Computed values

Task: estimate the r2SCAN result for Nb on In's site in zinc-blende InP (F-43m) (neutral, 2 unpaired electrons).
Answer: Nb-P bond length (4 nearest P atoms) 2.48 angstrom and force constant k of the Nb–P stretch (4 nearest P atoms) 7.3 eV/Å²